Simulation summary

hybrid DFT (HSE06) run on PtCo5Ni6 (Pm, No. 6) finished: mean density of states in a window of roughly ±0.4 eV centred on EF = 0.299 states/eV per atom, degree of spin polarisation around EF = -31.30 %, max. atomic spin moment ms = 2.203 Bohr magnetons
HSE03 run on SrIrGaO6 (P312) finished: mean density of states in a window of roughly ±0.4 eV centred on EF = 0.183 states/eV per atom
DFT (r2SCAN) run on Mn3V6TiZr2 (Immm, No. 71) finished: mean density of states in a window of roughly ±0.4 eV centred on EF = 0.990 states/eV per atom, isotropic shear modulus μ (Hill approximation) = 42.76 GPa, modulus of elasticity (Hill average) = 118.5 GPa, formation energy referenced to the Immm phases of TiV2Mn and ZrV2Mn = 3.945 meV/atom, Poisson's ratio from the Hill-averaged bulk and shear moduli = 0.386, polycrystalline P-wave velocity = 5.799 km/s
r2SCAN+SOC run on Pb2AlZr5 (C2/c, No. 15), Ga on the Al site (Ga_Al), 1 of 4 replaced finished: mean density of states in a window of roughly ±0.4 eV centred on EF = 0.881 states/eV per atom
BEEF-vdW run on CuO (P42/mmc, No. 131), Pd on the Cu site (Pd_Cu), doped with 25% palladium finished: mean density of states in a window of roughly ±0.4 eV centred on EF = 0.559 states/eV per atom
r2SCAN+SOC run on Ba3Sn8Bi (P3m1), Pb substituting for Sn (next to 6 Sn), 12.5% Pb finished: mean density of states in a window of roughly ±0.4 eV centred on EF = 0.393 states/eV per atom
DFT (PBEsol) run on TiPt (P4/mmm), neutral O interstitial, 32-atom cell finished: mean density of states in a window of roughly ±0.4 eV centred on EF = 0.917 states/eV per atom
DFT (PBEsol) run on MoNb3ZrHfN6 (Amm2, No. 38) finished: mean density of states in a window of roughly ±0.4 eV centred on EF = 0.361 states/eV per atom, highest phonon frequency at q = 0 for the cell used in the calculation = 652.3 1/cm, formation energy referenced to the Amm2 phases of Hf2Nb3MoN6 and Zr2Nb3MoN6 = 1.468 meV/atom
vdW-DF2 run on Ti2CSb (R-3m), B substituting for C, 1 in 7 finished: mean density of states in a window of roughly ±0.4 eV centred on EF = 0.830 states/eV per atom
DFT (r2SCAN) run on SnV8 (I4/mmm, No. 139) finished: mean density of states in a window of roughly ±0.4 eV centred on EF = 1.147 states/eV per atom
DFT (r2SCAN) run on Zn2La13 (P-1, No. 2), Cd on the Zn site (Cd_Zn), 1 of 4 replaced finished: mean density of states in a window of roughly ±0.4 eV centred on EF = 1.299 states/eV per atom
LDA (VWN) run on TaRh2Ni (P4/mmm), neutral Rh vacancy, 32-atom cell finished: mean density of states in a window of roughly ±0.4 eV centred on EF = 0.651 states/eV per atom
DFT (PBEsol) run on Ge3SiC (Cm, No. 8), P on the C site (P_C) (next to 3 Ge and 1 Si), 1 of 6 replaced finished: mean density of states in a window of roughly ±0.4 eV centred on EF = 0.119 states/eV per atom
DFT (r2SCAN) run on NiSrBaSbO6 (F-43m, No. 216) finished: mean density of states in a window of roughly ±0.4 eV centred on EF = 0.167 states/eV per atom, isotropic shear modulus μ (Hill approximation) = 97.80 GPa, modulus of elasticity (Hill average) = 243.7 GPa, Poisson's ratio from the Hill-averaged bulk and shear moduli = 0.246, polycrystalline P-wave velocity = 6.593 km/s, isotropic aggregate VS = 3.827 km/s
DFT (PBEsol) run on SnNiPdZr (F-43m, No. 216), neutral Ni-on-Sn antisite (Ni_Sn), 32-atom supercell finished: mean density of states in a window of roughly ±0.4 eV centred on EF = 0.561 states/eV per atom
DFT (PBEsol) run on CaTi2O4 (Cmcm), Sc substituting for Ca, 1 in 6 finished: mean density of states in a window of roughly ±0.4 eV centred on EF = 0.447 states/eV per atom
HISS run on Ni3RuLa2Si4 (P-4m2, No. 115) finished: mean density of states in a window of roughly ±0.4 eV centred on EF = 0.302 states/eV per atom, isotropic shear modulus μ (Hill approximation) = 87.50 GPa, modulus of elasticity (Hill average) = 216.3 GPa, single-crystal elastic constant C11 = 275.3 GPa, single-crystal elastic constant C12 = 71.51 GPa, single-crystal elastic constant C13 = 94.03 GPa
r2SCAN+SOC run on filled skutterudite Ru4YP12, S on the P site (S_P), 1 of 24 replaced finished: mean density of states in a window of roughly ±0.4 eV centred on EF = 0.148 states/eV per atom
MS1 run on V2LaSi2C (P4/mmm, No. 123) finished: mean density of states in a window of roughly ±0.4 eV centred on EF = 0.572 states/eV per atom
MS-PBEl run on Al10PtNiTi2 (I4/mmm, No. 139) finished: mean density of states in a window of roughly ±0.4 eV centred on EF = 0.464 states/eV per atom
DFT (LDA) run on TmNaS2 (R-3m, No. 166) finished: mean density of states in a window of roughly ±0.4 eV centred on EF = 2.283 states/eV per atom, degree of spin polarisation around EF = -88.48 %, max. atomic spin moment ms = 1.629 Bohr magnetons
r2SCAN+rVV10 run on InPt5 (P-62m, No. 189), Co on the Pt site (Co_Pt) (next to 3 In and 9 Pt), doped with 6.67% cobalt finished: mean density of states in a window of roughly ±0.4 eV centred on EF = 0.756 states/eV per atom, degree of spin polarisation around EF = -13.08 %, total magnetic moment per cell = 3.321 Bohr magnetons, max. atomic spin moment ms = 2.313 Bohr magnetons
DFT (r2SCAN) run on Ta2CS2 (C2/m, No. 12) finished: mean density of states in a window of roughly ±0.4 eV centred on EF = 0.241 states/eV per atom
DFT (LDA) run on Si3C (P-1, No. 2) finished: mean density of states in a window of roughly ±0.4 eV centred on EF = 0.211 states/eV per atom